Relaxed structures from a DFT study of a Ga vacancy near the interface of Al2O3 on As-terminated In0.5Ga0.5As(001)

They can include metastable forms and reference structures, such as a clean host or a free molecule. Learned potentials proposed many of the starting structures, and made any amorphous part.

A periodic cell (Al58As56Ga23H4In24O81, net moment 1 μB), relaxed in r2SCAN:
246
Lattice="11.849 0 0 0 11.7451 0 -0.5169 -0.4714 31.2563" pbc="T T T"
As 0.938 0.786 0.227
As 7.919 2.076 0.212
As 4.147 4.757 0.222
As 8.115 7.78 0.261
As 10.69 4.937 0.424
H 5.255 5.791 0.364
As 0.716 6.595 0.5
As 3.474 9.415 0.645
As 9.596 9.747 0.645
In -0.023 2.827 1.561
In 5.798 8.78 1.571
Ga 2.663 11.54 1.612
In 5.735 3.015 1.701
Ga 8.52 0.062 1.758
Ga 2.645 5.792 1.922
Ga 9.021 6.023 1.883
In 11.705 8.695 1.899
As 4.11 1.389 3.045
As 10.087 1.47 3.112
As 7.404 4.495 3.133
As 4.192 7.274 3.214
As 7.248 10.25 3.233
As 1.419 4.202 3.317
As 1.405 10.224 3.328
As 10.147 7.377 3.541
Ga 8.707 2.919 4.602
In 5.663 0.009 4.676
In 11.596 -0.019 4.688
Ga 2.85 2.825 4.706
In 5.732 5.809 4.719
Ga 2.815 8.733 4.709
In 11.728 5.735 4.811
Ga 8.658 8.851 4.797
As 7.328 1.467 6.115
As 1.404 1.42 6.167
As 4.167 4.316 6.199
As 10.019 4.334 6.202
As 1.452 7.291 6.208
As 7.283 7.338 6.2
As 4.125 10.252 6.189
As 10.037 10.3 6.232
Ga 2.752 -0.031 7.646
Ga 2.793 5.816 7.649
Ga 8.665 5.867 7.647
In 11.661 8.778 7.649
Ga 8.673 0.031 7.651
In 5.776 2.897 7.68
In 11.666 2.902 7.669
In 5.718 8.809 7.705
As 4.138 1.434 9.122
As 10.019 1.48 9.149
As 1.407 4.402 9.136
As 4.127 7.283 9.138
As 10.028 7.337 9.119
As 1.385 10.283 9.129
As 7.328 10.314 9.143
As 7.307 4.426 9.157
Ga 2.736 8.763 10.545
In 5.766 0.049 10.64
In 11.625 0.012 10.605
Ga 2.818 2.949 10.574
Ga 8.665 2.972 10.628
In 11.612 5.863 10.596
Ga 8.688 8.839 10.609
In 5.67 5.822 10.687
As 1.322 7.397 12.034
As 4.203 10.184 12.011
As 1.364 1.586 12.054
As 10.08 4.358 12.1
As 7.282 7.372 12.053
As 10.046 10.326 12.114
As 7.25 1.599 12.158
As 4.071 4.357 12.191
Ga 2.533 11.522 13.117
Ga 8.67 5.88 13.437
Ga 8.708 0.156 13.523
Ga 2.521 5.841 13.52
In -0.203 8.855 13.609
In -0.115 3.068 13.742
In 5.75 8.774 13.68
In 5.624 2.928 13.861
As 3.988 7.235 14.942
As 9.928 7.343 14.939
As 7.331 10.479 14.949
As 1.514 10.436 14.98
As 10.127 1.508 15.116
As 7.377 4.54 15.08
As 1.49 4.448 15.248
As 3.909 1.929 15.945
In 11.533 5.911 16.438
Ga 2.9 8.91 16.388
Ga 8.759 8.999 16.355
Ga 8.751 3.065 16.517
In 5.52 5.778 16.518
In -0.09 0.035 16.641
In 5.621 0.008 16.552
As 6.609 8.021 17.52
As 0.755 8.107 17.515
H 8.591 0.387 17.708
As 1.837 1.56 17.722
As 4.776 3.443 17.706
As 7.483 1.417 17.807
As 10.701 9.672 17.947
As 4.761 9.65 17.955
As 10.053 4.539 18.223
H 1.081 7.846 18.971
Al 2.882 3.695 19.199
O 1.397 4.557 19.69
Al -0.152 3.621 19.818
O 6.887 5.824 19.765
O 9.546 11.426 19.789
Al 8.643 5.643 19.944
Al 6.918 7.765 19.912
O 0.009 1.827 20.006
Al 1.636 0.948 20.091
Al 7.488 1.686 20.224
O 6.928 9.519 20.244
O 4.435 0.292 20.291
O 3.836 5.003 20.376
O 8.778 7.415 20.383
Al 10.403 0.946 20.525
O 9.17 2.258 20.532
Al 5.549 10.724 20.529
Al 8.278 10.598 20.575
O 2.748 2.411 20.703
O 6.09 2.732 20.691
Al 4.505 1.894 20.785
Al 5.457 5.631 20.79
O 7.049 0.101 20.915
Al 2.183 5.704 20.934
O 5.444 7.402 21.048
O 1.182 -0.269 21.233
O 2.664 7.391 21.353
O 0.409 6.293 21.524
O 11.159 3.781 21.557
O 8.741 4.891 21.574
Al 9.849 8.167 21.648
O -0.296 8.79 21.823
O 9.133 9.789 21.898
Al 9.354 3.269 21.997
Al 4.145 8.222 21.976
O 4.709 9.953 21.974
O 10.53 0.627 22.294
Al 1.11 7.732 22.331
Al 6.187 3.269 22.447
O 2.024 4.681 22.435
O 6.234 5.061 22.353
Al 0.665 10.29 22.351
O 4.438 2.576 22.509
O 7.795 2.467 22.604
Al 0.222 4.911 22.571
Al 2.714 3.101 22.662
Al 7.915 5.83 22.887
O 9.28 7.089 22.972
O 1.956 9.282 22.987
Al 9.758 10.759 23.234
Al 11.418 1.777 23.32
O 1.242 2.353 23.277
Al 4.792 10.893 23.54
O 5.897 0.664 23.748
O 10.096 2.919 23.652
O 4.111 7.638 23.691
O 11.439 10.62 23.821
O 8.476 -0.058 23.991
Al 7.479 1.407 23.992
O 1.255 7.186 24.043
O 3.534 0.44 24.084
O 7.09 6.975 24.215
O 6.139 3.083 24.298
O 8.321 4.78 24.345
O -0.388 5.083 24.262
O 6.131 9.913 24.335
Al 4.636 1.872 24.408
Al 2.588 8.471 24.528
O 9.059 9.359 24.537
O 3.22 3.227 24.589
Al 8.809 7.634 24.61
Al 5.394 7.11 24.766
O 3.761 9.892 24.823
Al 9.97 4.23 24.863
Al 7.705 10.37 24.934
O -0.023 1.333 24.996
Al 6.695 4.566 25.089
Al 1.539 2.335 25.177
O 5.124 5.404 25.246
Al 0.837 5.976 25.286
Al -0.117 -0.355 25.385
Al 3.024 -0.365 25.645
O 7.908 1.598 25.784
Al 3.613 4.537 25.779
O 2.497 5.83 25.919
O 9.571 6.871 25.942
O 1.365 10.681 25.941
Al 5.311 9.775 25.96
O 4.941 1.913 26.238
O 0.978 3.635 26.206
O 2.463 1.24 26.253
O 5.326 8.017 26.3
O 2.226 8.362 26.289
O 9.868 3.393 26.416
O 10.323 -0.035 26.459
Al 9.537 1.597 26.573
O 7.095 10.194 26.571
Al 6.561 2.268 26.729
O 6.835 4.033 26.739
O 0.308 6.62 26.861
O 4.416 11.043 26.851
Al 10.609 7.457 27.209
O 11.149 9.166 27.239
Al 1.142 9.481 27.323
O 3.509 3.792 27.432
Al 2.145 6.908 27.447
Al 3.496 1.974 27.51
Al 1.092 3.601 27.951
Al 5.204 7.554 28.037
Al 10.615 10.738 27.964
O 3.832 6.462 28.233
Al 7.676 9.962 28.237
O 9.376 1.875 28.343
Al 9.687 3.651 28.258
Al 6.755 4.78 28.339
O 6.894 1.956 28.396
O 6.588 6.517 28.429
O 8.39 8.41 28.36
O 0.444 11.052 28.38
O 1.839 2.071 28.581
O 1.78 8.375 28.641
Al 4.743 11.157 28.619
O 11.342 4.037 28.674
O 1.673 5.222 28.694
O 9.04 11.058 28.691
O 8.465 4.847 28.757
O 10.345 6.694 28.813
O 4.696 9.094 28.77
O 4.444 1.275 28.879
Al 3.609 4.83 28.959
O 6.538 11.116 28.997
Al 8.442 6.808 29.083
O 2.959 10.981 29.143
Al 7.999 0.753 29.182
O 5.415 4.029 29.201
Al 1.537 0.405 29.321
Al -0.105 5.657 29.374
Al 3.051 9.224 29.568
Al 5.669 2.286 29.669
H 9.5 9.484 30.473

A periodic cell (Al58As56Ga23H4In24O81, net moment 1 μB), relaxed in r2SCAN:
246
Lattice="11.849 0 0 0 11.7451 0 -0.5169 -0.4714 31.2563" pbc="T T T"
As 0.936 0.762 0.234
As 7.932 2.073 0.221
As 4.145 4.736 0.218
As 8.123 7.764 0.263
As 10.688 4.902 0.422
H 5.257 5.763 0.37
As 0.712 6.566 0.509
As 3.483 9.389 0.642
As 9.61 9.727 0.64
In -0.02 2.801 1.569
In 5.807 8.757 1.571
Ga 2.668 11.51 1.612
In 5.741 2.984 1.7
Ga 8.535 0.039 1.756
Ga 2.651 5.763 1.923
Ga 9.026 5.99 1.878
In 11.709 8.667 1.903
As 4.125 1.351 3.031
As 10.102 1.434 3.114
As 7.413 4.462 3.125
As 4.209 7.239 3.206
As 7.27 10.216 3.226
As 1.439 4.164 3.314
As 1.419 10.186 3.324
As 10.159 7.337 3.534
Ga 8.719 2.882 4.596
In 11.613 -0.063 4.687
In 5.682 -0.026 4.664
Ga 2.875 2.781 4.699
In 5.746 5.77 4.715
Ga 2.833 8.695 4.701
In 11.746 5.699 4.801
Ga 8.678 8.808 4.792
As 7.349 1.422 6.103
As 1.444 1.36 6.151
As 4.196 4.264 6.194
As 10.047 4.285 6.183
As 1.479 7.245 6.194
As 7.311 7.286 6.187
As 4.151 10.212 6.17
As 10.066 10.244 6.227
Ga 2.79 -0.086 7.649
Ga 8.699 -0.02 7.632
In 11.705 2.845 7.633
Ga 2.82 5.767 7.637
Ga 8.699 5.814 7.63
In 11.698 8.726 7.648
In 5.802 2.84 7.68
In 5.745 8.764 7.676
As 4.171 1.377 9.127
As 10.087 1.401 9.106
As 1.436 4.335 9.108
As 7.365 4.359 9.141
As 4.156 7.248 9.105
As 10.068 7.27 9.108
As 1.432 10.213 9.128
As 7.359 10.253 9.115
In -0.165 -0.05 10.598
In 5.784 -0.052 10.634
Ga 2.816 2.878 10.574
Ga 8.767 2.896 10.575
In 5.721 5.798 10.616
In 11.638 5.769 10.58
Ga 2.794 8.712 10.568
Ga 8.723 8.781 10.581
As 1.412 1.471 12.042
As 1.369 7.275 12.004
As 7.337 7.298 12.024
As 4.207 10.146 12.033
As 7.395 1.477 12.063
As 4.129 4.331 12.107
As 10.13 4.267 12.121
As 10.097 10.243 12.078
Ga 2.794 -0.072 13.362
Ga 8.681 5.784 13.433
Ga 8.804 0.067 13.532
Ga 2.636 5.787 13.508
In -0.177 8.727 13.543
In 5.812 2.928 13.594
In 5.808 8.737 13.609
In -0.039 2.919 13.725
As 4.237 1.256 14.842
As 4.04 7.229 14.894
As 9.99 7.206 14.906
As 1.446 10.312 14.863
As 7.471 10.33 14.937
As 7.335 4.497 15.086
As 10.184 1.428 15.187
As 1.578 4.357 15.248
Ga 2.864 8.891 16.301
In 5.671 -0.19 16.433
In -0.249 5.826 16.443
Ga 8.819 8.821 16.369
Ga 8.734 3.015 16.487
In 5.406 5.709 16.553
In -0.05 -0.16 16.667
As 3.971 3.486 17.222
As 6.573 7.949 17.502
As 0.784 8.011 17.528
H 8.376 0.447 17.781
As 2.22 0.665 17.76
As 7.278 1.491 17.766
As 4.71 9.605 17.918
As 10.691 9.513 17.979
As 10.027 4.541 18.219
H 1.133 7.715 18.973
Al 2.971 3.875 19.342
O 9.561 -0.262 19.714
O 1.387 4.606 19.732
Al -0.179 3.697 19.84
O 6.883 5.838 19.783
O -0.01 1.905 19.924
Al 8.64 5.672 19.949
Al 6.916 7.796 19.889
Al 1.571 0.979 20.066
Al 7.422 1.739 20.197
O 6.937 9.558 20.201
O 4.447 0.284 20.35
O 3.824 5.087 20.447
O 8.764 7.444 20.384
Al 10.378 1.021 20.469
O 9.113 2.31 20.495
Al 8.3 10.644 20.503
O 2.745 2.453 20.591
Al 5.576 10.744 20.559
O 6.003 2.763 20.681
Al 4.441 1.878 20.835
Al 5.466 5.686 20.813
O 7.071 0.136 20.888
Al 2.129 5.782 20.981
O 5.443 7.45 21.053
O 1.129 -0.153 21.303
O 2.636 7.454 21.381
O 11.14 3.804 21.578
O 8.732 4.925 21.586
O 0.376 6.343 21.558
Al 9.833 8.214 21.638
O -0.313 8.845 21.83
O 9.126 9.847 21.854
Al 9.316 3.287 21.994
Al 4.142 8.254 21.989
O 4.722 9.969 21.994
O 10.478 0.712 22.252
Al 6.14 3.303 22.443
O 6.216 5.093 22.367
Al 1.078 7.796 22.359
Al 0.641 10.349 22.365
O 4.373 2.614 22.523
O 1.993 4.742 22.47
O 7.751 2.504 22.585
Al 0.182 4.951 22.597
Al 2.694 3.191 22.785
Al 7.905 5.869 22.895
O 9.27 7.133 22.968
O 1.924 9.341 23.014
Al 9.722 10.825 23.195
Al 11.39 1.817 23.312
O 1.215 2.41 23.307
Al 4.775 10.927 23.55
O 5.87 0.708 23.725
O 10.058 2.954 23.658
O 4.093 7.668 23.701
O 11.393 10.692 23.803
O 8.451 -0.007 23.983
Al 7.45 1.451 23.987
O 3.515 0.471 24.101
O 1.227 7.238 24.061
O 7.075 7.024 24.205
O 6.106 3.114 24.292
O 11.434 5.119 24.286
Al 4.617 1.895 24.428
O 8.293 4.817 24.357
O 6.119 9.969 24.352
Al 2.57 8.514 24.543
O 9.04 9.407 24.509
O 3.201 3.27 24.622
Al 8.796 7.684 24.604
Al 5.384 7.146 24.771
O 3.75 9.923 24.833
Al 9.939 4.26 24.875
Al 7.699 10.416 24.94
O -0.062 1.362 24.996
Al 6.67 4.587 25.097
Al 1.491 2.353 25.213
O 5.107 5.439 25.256
Al 0.806 6.029 25.301
Al -0.153 -0.328 25.383
Al 3.002 -0.341 25.655
O 7.88 1.63 25.783
Al 3.596 4.581 25.811
O 2.464 5.858 25.929
O 9.556 6.924 25.939
O 1.335 10.704 25.926
Al 5.305 9.809 25.973
O 4.924 1.937 26.248
O 0.948 3.652 26.235
O 2.441 1.264 26.268
O 5.318 8.05 26.303
O 2.215 8.395 26.303
O 9.842 3.421 26.424
O 10.295 -0.009 26.464
Al 9.512 1.625 26.576
O 7.095 10.223 26.578
O 6.81 4.053 26.744
Al 6.542 2.288 26.75
O 0.283 6.663 26.876
O 4.401 11.074 26.859
Al 10.578 7.497 27.226
O 11.131 9.201 27.25
Al 1.123 9.512 27.33
O 3.495 3.817 27.447
Al 3.478 1.997 27.528
Al 2.122 6.938 27.464
Al 1.078 3.624 27.975
Al 5.191 7.578 28.039
Al 10.604 10.774 27.975
O 3.817 6.485 28.234
Al 7.671 9.98 28.245
O 9.362 1.894 28.346
Al 9.672 3.67 28.273
Al 6.742 4.806 28.344
O 6.882 1.975 28.412
O 6.574 6.542 28.428
O 8.388 8.426 28.356
O 0.439 11.086 28.372
O 1.831 2.094 28.601
O 1.76 8.404 28.65
Al 4.732 11.178 28.629
O 11.327 4.06 28.684
O 1.658 5.251 28.702
O 9.031 11.076 28.707
O 8.45 4.869 28.758
O 10.329 6.716 28.824
O 4.683 9.119 28.767
O 4.435 1.298 28.889
Al 3.598 4.855 28.974
O 6.527 11.131 29.001
Al 8.429 6.827 29.095
Al 7.986 0.768 29.196
O 5.407 4.052 29.205
O 2.95 11.001 29.154
Al 1.53 0.423 29.337
Al -0.121 5.68 29.385
Al 3.041 9.242 29.575
Al 5.656 2.311 29.689
H 9.524 9.452 30.468

A periodic cell (Al58As56Ga23H4In24O81, charge +1), relaxed in r2SCAN:
246
Lattice="11.849 0 0 0 11.7451 0 -0.5169 -0.4714 31.2563" pbc="T T T"
As 0.92 0.742 0.219
As 7.946 2.071 0.25
As 4.136 4.721 0.22
As 8.106 7.747 0.257
As 10.638 4.848 0.414
H 5.243 5.745 0.42
As 0.662 6.511 0.506
As 3.451 9.357 0.638
As 9.583 9.709 0.651
In 11.794 2.763 1.562
In 5.776 8.732 1.559
Ga 2.633 11.474 1.605
In 5.711 2.948 1.691
Ga 8.506 0.014 1.757
Ga 2.609 5.725 1.911
Ga 8.991 5.954 1.867
In 11.676 8.621 1.89
As 4.084 1.317 3.022
As 10.068 1.403 3.116
As 7.371 4.43 3.122
As 4.162 7.207 3.192
As 7.227 10.188 3.221
As 1.393 4.131 3.308
As 1.376 10.146 3.313
As 10.114 7.305 3.526
Ga 8.674 2.849 4.581
In 5.627 -0.068 4.652
Ga 2.825 2.741 4.678
In 5.691 5.732 4.693
Ga 2.781 8.649 4.683
In 11.561 11.634 4.669
In 11.691 5.659 4.785
Ga 8.625 8.771 4.774
As 1.386 1.319 6.129
As 7.297 1.383 6.087
As 4.137 4.227 6.172
As 9.989 4.254 6.179
As 1.419 7.205 6.185
As 7.252 7.248 6.17
As 4.093 10.163 6.159
As 10.006 10.207 6.213
Ga 8.633 -0.064 7.608
In 5.747 2.808 7.642
In 11.649 2.804 7.604
Ga 2.754 5.713 7.606
Ga 8.632 5.782 7.612
In 11.623 8.68 7.623
Ga 2.711 11.604 7.612
In 5.685 8.714 7.658
As 4.11 1.326 9.072
As 10.012 1.375 9.08
As 1.375 4.289 9.093
As 7.278 4.33 9.125
As 4.086 7.187 9.086
As 9.99 7.238 9.097
As 1.347 10.176 9.108
As 7.293 10.208 9.099
Ga 2.761 2.798 10.505
Ga 8.688 2.873 10.532
In 11.566 5.731 10.542
Ga 2.699 8.645 10.508
In 5.697 -0.095 10.578
In 11.577 -0.095 10.569
In 5.636 5.751 10.622
Ga 8.635 8.735 10.573
As 7.327 1.403 12.03
As 1.316 1.476 12.018
As 1.294 7.235 11.97
As 7.229 7.273 12.035
As 4.161 10.058 11.979
As 10.039 4.241 12.07
As 3.991 4.259 12.12
As 9.988 10.219 12.072
Ga 2.449 11.369 13.038
In 5.959 3.126 13.394
Ga 8.639 5.783 13.396
Ga 2.474 5.741 13.525
In 11.579 8.687 13.486
Ga 8.71 0.02 13.566
In -0.153 2.959 13.71
In 5.702 8.675 13.674
As 1.387 10.252 14.84
As 3.931 7.125 14.914
As 9.864 7.249 14.879
As 7.241 10.411 14.959
As 7.361 4.458 15.132
As 10.131 1.408 15.153
As 1.431 4.338 15.232
As 3.426 1.642 16.324
Ga 2.816 8.844 16.323
Ga 8.652 8.861 16.319
In 11.481 5.842 16.379
In 5.403 5.653 16.521
In -0.119 -0.169 16.624
In 5.483 -0.087 16.587
Ga 8.742 2.937 16.567
As 6.518 7.918 17.494
As 0.674 8.014 17.476
H 8.461 0.286 17.73
As 4.607 3.301 17.743
As 7.385 1.348 17.843
As 2.202 0.156 17.887
As 4.607 9.514 17.923
As 10.574 9.521 17.897
As 10.023 4.543 18.225
H 0.998 7.729 18.929
Al 3.012 3.901 19.364
O 1.434 4.645 19.705
O 9.664 -0.242 19.755
Al -0.137 3.732 19.837
O 6.904 5.874 19.795
O 0.061 1.941 19.898
Al 6.944 7.836 19.885
Al 8.656 5.694 19.963
Al 1.632 1.028 20.073
O 6.986 9.617 20.152
O 4.603 0.341 20.299
Al 7.529 1.734 20.261
O 3.866 5.135 20.44
O 8.798 7.472 20.384
Al 10.471 1.046 20.505
O 9.205 2.333 20.533
O 2.791 2.44 20.499
Al 8.39 10.655 20.509
Al 4.53 1.958 20.734
O 6.133 2.784 20.711
Al 5.699 10.82 20.659
Al 5.503 5.735 20.846
O 7.198 0.146 21.004
Al 2.177 5.82 20.982
O 5.493 7.503 21.072
O 1.163 -0.123 21.281
O 2.687 7.491 21.378
O 11.201 3.842 21.576
O 8.775 4.952 21.596
O 0.434 6.37 21.561
Al 9.884 8.223 21.645
O -0.262 8.871 21.819
O 9.174 9.849 21.873
Al 9.381 3.325 22.02
Al 4.182 8.31 21.996
O 4.785 10.027 22.02
O 10.556 0.741 22.284
O 6.259 5.125 22.383
Al 1.132 7.833 22.354
Al 0.686 10.382 22.36
O 4.409 2.667 22.466
Al 6.196 3.326 22.455
O 2.052 4.767 22.462
O 7.824 2.545 22.628
Al 0.24 4.979 22.609
Al 2.766 3.243 22.859
Al 7.947 5.893 22.91
O 9.322 7.149 22.976
O 1.985 9.382 23
Al 9.77 10.828 23.218
Al 11.451 1.852 23.342
O 1.277 2.451 23.336
Al 4.826 10.97 23.582
O 5.923 0.747 23.731
O 10.136 3.005 23.676
O 4.141 7.71 23.705
O 11.445 10.695 23.812
O 8.511 0.012 24.006
Al 7.513 1.468 24.001
O 3.57 0.512 24.125
O 1.276 7.287 24.06
O 7.123 7.061 24.21
O 6.132 3.15 24.298
O -0.356 5.161 24.298
O 8.337 4.846 24.375
O 6.17 10.011 24.374
Al 4.68 1.923 24.455
Al 2.62 8.557 24.545
O 9.09 9.426 24.526
O 3.274 3.3 24.648
Al 8.844 7.704 24.611
Al 5.432 7.182 24.777
O 3.799 9.959 24.844
Al 9.992 4.306 24.901
O -0.004 1.371 25.009
Al 7.754 10.44 24.966
Al 6.711 4.612 25.111
Al 1.536 2.364 25.245
O 5.155 5.479 25.273
Al 0.848 6.093 25.304
Al -0.109 -0.318 25.393
Al 3.051 -0.313 25.676
O 7.928 1.657 25.797
Al 3.65 4.618 25.836
O 2.498 5.879 25.934
O 9.609 6.936 25.94
O 1.386 10.724 25.929
Al 5.356 9.84 25.993
O 2.491 1.285 26.295
O 4.978 1.951 26.27
O 0.993 3.655 26.264
O 5.362 8.082 26.313
O 2.264 8.416 26.304
O 9.888 3.45 26.444
O 10.341 0.018 26.477
Al 9.56 1.654 26.594
O 7.145 10.249 26.6
Al 6.593 2.307 26.773
O 6.844 4.072 26.758
O 0.325 6.697 26.891
O 4.444 11.093 26.883
Al 10.613 7.529 27.234
O 11.172 9.231 27.251
Al 1.167 9.533 27.33
Al 3.529 2.022 27.55
O 3.549 3.842 27.463
Al 2.171 6.963 27.47
Al 1.119 3.639 27.999
Al 5.233 7.603 28.047
Al 10.653 10.802 27.988
O 3.862 6.506 28.239
Al 9.716 3.694 28.298
Al 7.722 10.001 28.264
O 9.407 1.916 28.365
O 6.931 2.004 28.437
Al 6.779 4.829 28.354
O 6.616 6.565 28.423
O 8.439 8.445 28.361
O 0.494 11.107 28.371
O 1.882 2.117 28.629
O 1.801 8.426 28.65
O 11.371 4.086 28.705
O 1.703 5.281 28.706
O 9.081 11.097 28.727
Al 4.779 11.199 28.652
O 8.489 4.897 28.761
O 10.368 6.74 28.828
O 4.725 9.139 28.789
O 4.484 1.32 28.907
Al 3.643 4.879 28.987
O 6.575 11.152 29.019
Al 8.465 6.843 29.093
Al 8.031 0.788 29.215
O 5.45 4.082 29.233
O 3 11.025 29.188
Al 1.573 0.441 29.351
Al -0.065 5.72 29.358
Al 3.078 9.261 29.584
Al 5.698 2.337 29.707
H 9.49 9.452 30.481

A periodic cell (Al58As56Ga23H4In24O81, charge +1), relaxed in r2SCAN:
246
Lattice="11.849 0 0 0 11.7451 0 -0.5169 -0.4714 31.2563" pbc="T T T"
As 0.94 0.71 0.234
As 4.139 4.684 0.215
As 7.958 2.055 0.252
As 8.127 7.721 0.267
As 10.646 4.802 0.417
H 5.249 5.702 0.426
As 0.666 6.472 0.52
As 3.474 9.322 0.63
As 9.612 9.678 0.655
In 11.809 2.725 1.578
In 5.796 8.697 1.563
Ga 2.655 11.43 1.615
In 5.729 2.902 1.705
Ga 8.53 -0.022 1.761
Ga 2.625 5.681 1.92
Ga 9.011 5.908 1.876
In 11.692 8.578 1.913
As 4.114 1.259 3.039
As 10.094 1.354 3.127
As 7.396 4.381 3.133
As 4.191 7.161 3.192
As 7.263 10.138 3.226
As 1.422 4.079 3.318
As 1.408 10.096 3.325
As 10.139 7.247 3.541
Ga 8.702 2.793 4.597
Ga 2.856 2.685 4.692
In 5.718 5.685 4.702
Ga 2.819 8.598 4.696
In 5.666 11.614 4.669
In 11.596 11.584 4.681
In 11.726 5.605 4.803
Ga 8.653 8.714 4.79
As 1.434 1.248 6.149
As 7.336 1.319 6.102
As 4.179 4.166 6.18
As 10.034 4.182 6.193
As 1.473 7.139 6.197
As 7.29 7.182 6.187
As 4.15 10.085 6.181
As 10.05 10.144 6.219
In 11.695 2.729 7.627
Ga 2.809 5.648 7.631
Ga 8.671 5.702 7.621
In 11.675 8.616 7.624
Ga 2.782 11.538 7.631
Ga 8.68 11.612 7.62
In 5.781 2.739 7.657
In 5.718 8.616 7.703
As 4.157 1.265 9.107
As 10.057 1.3 9.099
As 1.44 4.21 9.11
As 7.326 4.249 9.137
As 10.051 7.154 9.086
As 1.437 10.072 9.109
As 7.34 10.132 9.101
As 4.168 7.05 9.156
In 11.631 5.657 10.538
Ga 2.777 8.536 10.535
Ga 8.693 8.643 10.547
In 11.663 11.56 10.528
In 5.805 -0.122 10.596
Ga 2.841 2.767 10.565
Ga 8.708 2.786 10.558
In 5.689 5.565 10.733
As 1.367 1.4 12.01
As 1.391 7.085 12.01
As 7.302 7.177 12.024
As 4.235 10.008 11.955
As 10.109 10.091 12.006
As 7.354 1.396 12.079
As 10.078 4.19 12.059
As 4.175 3.99 12.287
Ga 2.518 11.303 13.016
Ga 8.796 -0.079 13.402
Ga 8.635 5.657 13.427
Ga 2.695 5.588 13.492
In -0.209 8.555 13.474
In 5.798 8.63 13.621
In -0.203 2.799 13.653
In 5.72 2.392 13.974
As 1.387 10.205 14.791
As 3.993 7.122 14.88
As 9.919 7.142 14.886
As 7.456 10.3 14.857
As 10.073 1.339 15.131
As 7.301 4.337 15.054
As 1.282 4.34 15.198
In 5.637 0.156 15.983
As 2.801 2.495 16.122
Ga 2.908 8.895 16.215
Ga 8.785 8.826 16.317
In -0.13 -0.196 16.532
Ga 8.701 2.951 16.529
In 5.557 5.774 16.473
In 11.462 5.892 16.563
As 0.803 8.049 17.501
As 6.544 8.078 17.456
As 2.13 0.662 17.641
As 4.471 3.535 17.589
As 4.728 9.875 17.605
H 8.364 0.307 17.737
As 7.299 1.385 17.778
As 10.676 9.527 17.92
As 9.976 4.544 18.267
H 1.12 7.774 18.958
Al 2.997 3.98 19.363
O 9.615 -0.192 19.719
O 1.405 4.701 19.716
O 6.863 5.95 19.764
O 0.007 1.999 19.897
Al -0.163 3.79 19.853
Al 6.897 7.906 19.86
Al 1.585 1.097 19.997
Al 8.616 5.759 19.958
Al 7.455 1.795 20.205
O 6.933 9.677 20.156
O 4.519 0.365 20.321
O 2.769 2.491 20.438
O 8.757 7.535 20.368
Al 10.412 1.103 20.476
O 9.134 2.382 20.51
O 3.829 5.189 20.471
Al 8.342 10.717 20.491
O 6.046 2.825 20.684
Al 5.659 10.881 20.662
Al 4.457 1.972 20.78
Al 5.467 5.799 20.83
O 7.149 0.215 20.972
Al 2.139 5.871 20.997
O 5.441 7.568 21.041
O 1.158 -0.1 21.183
O 2.646 7.544 21.379
O 11.161 3.887 21.588
O 8.731 5.006 21.586
O 0.392 6.422 21.566
Al 9.848 8.282 21.629
O -0.295 8.929 21.798
O 9.138 9.911 21.849
Al 9.328 3.371 22.005
Al 4.142 8.357 22
O 4.754 10.069 22.02
O 10.531 0.8 22.253
Al 0.669 10.445 22.311
Al 6.143 3.38 22.439
O 6.221 5.179 22.361
Al 1.089 7.89 22.352
O 4.349 2.715 22.475
O 2.003 4.821 22.481
O 7.77 2.604 22.61
Al 0.19 5.036 22.615
Al 2.726 3.313 22.908
Al 7.91 5.946 22.908
O 9.295 7.2 22.961
O 1.952 9.438 22.988
Al 9.746 10.881 23.194
Al 11.41 1.908 23.333
O 1.248 2.486 23.346
Al 4.797 11.013 23.581
O 5.887 0.797 23.706
O 10.083 3.048 23.669
O 4.109 7.747 23.701
O 11.429 10.761 23.772
O 8.484 0.065 23.981
Al 7.476 1.518 23.983
O 3.541 0.55 24.129
O 1.234 7.346 24.058
O 7.095 7.123 24.188
O 6.088 3.196 24.284
O -0.394 5.204 24.306
O 8.295 4.896 24.374
O 6.149 10.07 24.373
Al 4.649 1.962 24.46
Al 2.585 8.607 24.542
O 9.075 9.482 24.502
Al 8.823 7.758 24.599
O 3.246 3.342 24.669
Al 5.405 7.22 24.77
O 3.776 9.995 24.838
Al 9.951 4.348 24.9
O -0.054 1.414 25.005
Al 7.739 10.493 24.956
Al 6.677 4.638 25.118
Al 1.494 2.389 25.26
O 5.13 5.519 25.276
Al 0.811 6.149 25.303
Al -0.139 -0.285 25.372
Al 3.026 -0.282 25.677
O 7.896 1.689 25.785
Al 3.623 4.661 25.851
O 2.461 5.913 25.928
O 9.585 6.99 25.929
O 1.355 10.753 25.911
Al 5.341 9.875 25.99
O 2.463 1.312 26.3
O 4.957 1.979 26.27
O 0.961 3.676 26.278
O 5.344 8.117 26.305
O 2.242 8.451 26.302
O 9.854 3.484 26.437
O 10.311 0.038 26.461
Al 9.537 1.683 26.576
O 7.139 10.271 26.591
Al 6.57 2.328 26.784
O 6.817 4.094 26.759
O 0.296 6.74 26.892
O 4.424 11.123 26.879
Al 10.578 7.566 27.245
O 11.151 9.264 27.254
Al 1.144 9.566 27.329
O 3.525 3.869 27.468
Al 2.142 6.994 27.471
Al 3.507 2.048 27.557
Al 1.1 3.662 28.009
Al 5.214 7.627 28.038
Al 10.639 10.838 27.981
O 3.841 6.529 28.229
O 9.39 1.933 28.348
Al 9.697 3.712 28.297
Al 7.715 10.016 28.257
O 6.915 2.026 28.446
Al 6.762 4.854 28.355
O 6.597 6.591 28.42
O 8.435 8.458 28.352
O 0.481 11.145 28.358
O 1.867 2.14 28.639
O 1.782 8.457 28.648
Al 4.764 11.22 28.65
O 11.35 4.106 28.705
O 1.682 5.308 28.708
O 9.068 11.114 28.726
O 8.471 4.918 28.759
O 10.353 6.759 28.835
O 4.711 9.163 28.777
O 4.471 1.342 28.906
Al 3.624 4.904 28.994
O 6.562 11.167 29.006
Al 8.452 6.86 29.102
Al 8.015 0.801 29.213
O 5.436 4.105 29.23
O 2.989 11.043 29.19
Al 1.563 0.459 29.359
Al -0.085 5.735 29.371
Al 3.068 9.278 29.583
Al 5.68 2.36 29.72
H 9.531 9.412 30.486
